First-principles data

## Y4SiGeS2 (I-4m2, tetragonal), As(Ge) center, 1 in 4
GGA-PBEsol results
substitutional energy: -1.55 eV